First-principles data

| Crystal | Case | Theory | Remark | Result |
|---|---|---|---|---|
| V_O defect in the interface region of a-Al₂O₃ on a-SiO₂ | 2.6 Å into the amorphous Al2O3 from interface 1 | TASK | one site in one model; a metastable level in HSE06; the same calculation in HSE06 missed its lab check | (-1/-2) charge transition level above the a-Al₂O₃ VBM 4.61 eV |
| N_O near the a-Al₂O₃/a-InGaZnO₄ interface | 0.4 Å into the amorphous Al2O3 from interface 2, at a site bonded to 2 Al + 2 In | HSE | one site in one model; a metastable level; includes a wider rearrangement of the stack; this method missed its lab check | (+1/0) charge transition level above the a-Al₂O₃ VBM 1.95 eV; (+1/0) charge transition level below the CBM of amorphous Al₂O₃ 3.49 eV |
| P replacing In near the interface of Al₂O₃ on In-terminated InP(001) | 0.4 Å into the InP from interface 1, the upper cation-terminated (001) face of InP against Al2O3, at a site bonded to 3 O + 2 P | HSE | one site in one model; one charge is only metastable; a charge may be bound only by the small cell; this method missed its lab check | (0/-2) charge transition level above the a-Al₂O₃ VBM 3.48 eV; (0/-2) charge transition level below the CBM of amorphous Al₂O₃ 1.96 eV |
| interstitial-type Ga defect near the boundary of non-crystalline Al₂O₃ on non-crystalline InGaZn₄O₇ | 0.2 Å into the amorphous Al2O3 from interface 1, bonded to 4 O at charge +3, bonded to 3 O + 2 Zn at charge +1 | HSE | one site in one model; one charge is only metastable; includes a wider rearrangement of the stack; the defect moves or rebonds away from this site; not converged with the cell's size; its depth differs with its charge; this method missed its lab check | (+3/+1) charge transition level above the a-Al₂O₃ VBM 2.35 eV; (+3/+1) charge transition level below the CBM of amorphous Al₂O₃ 3.09 eV |